{"formula": "orthorhombic Sb2Se3", "sg": "Pnma", "case": "Gd on Sb's site, on the 4c site with 6 Se neighbours at a mean 2.95 Å", "xc": "HSE", "shortest Gd–Se bond length, q = +2 [angstrom]": 2.89, "displacement of Gd from the lattice site in charge state +2 [angstrom]": 0.73, "shortest Gd–Se bond length, q = 0 [angstrom]": 2.91, "displacement of Gd from the lattice site in charge state 0 [angstrom]": 0.44, "shortest Gd–Se bond length, q = -2 [angstrom]": 2.86, "displacement of Gd from the lattice site in charge state -2 [angstrom]": 0.53}